Computed values

DFT (PBEsol) gives Mg2B (P-3m1) a bulk modulus of 65 GPa.
r2SCAN, an upper bound gives AgZn₂GaSe₄ (I4̄2m, No. 121) a depth of the polar well of 0.0 meV per atom and a barrier to reversing the polarisation of 0.0 meV per atom.
r2SCAN+rVV10 predicts that Cd₃ZnS₄ (I4̄2m, No. 121) has a density of 4.70 g/cm³, an energy above competing phases of 8 meV/atom and a cohesive energy of 3.07 eV/atom.
Measurements on NaAlO2 (Pna21) find a density of 2.69 g/cm³. DFT (r2SCAN) gives NaAlO₂ (Pna2₁, No. 33) a density of 2.77 g/cm³, an energy above competing phases of -107 meV/atom and a cohesive energy of 5.40 eV/atom.
r2SCAN+rVV10 predicts that ScMgIn (P6₃/mmc, No. 194) has a volume of 21.8 Å³ per atom.
HSE06, on the structure from r2SCAN, of the electrons alone, at long wavelengths gives SnAs₄O₁₂ (Pbcn, No. 60) a birefringence in HSE06 of 0.081 and a refractive index in HSE06 of 1.732.
r2SCAN+rVV10 gives ZnGe(PO₄)₂ (C2/m, No. 12) a shear modulus of 72 GPa and a Young's modulus of 173 GPa.
hybrid DFT (HSE06) predicts that SrCa₃Sn₄O₁₂ (Pm, No. 6) has a computed band gap of 4.07 eV.
DFT (r2SCAN) gives Gd₂Os₃Al (P6₃/mmc, No. 194) a density of 13.81 g/cm³, an energy above competing phases of 5 meV/atom, a cohesive energy of 6.33 eV/atom and a states at Fermi level of 0.59 per eV per atom.
DFT (r2SCAN) gives the (103) surface of Zr2Zn (I4/mmm) a surface energy of 1.67 J/m².
hybrid DFT (HSE06) predicts that chernovite (YAsO₄) has a computed least direct gap of 6.10 eV.
strained cells' stresses (r2SCAN) gives CaLu₂O₄ (Pnma, No. 62) a longitudinal modulus, as AMSET was given it of 226 GPa.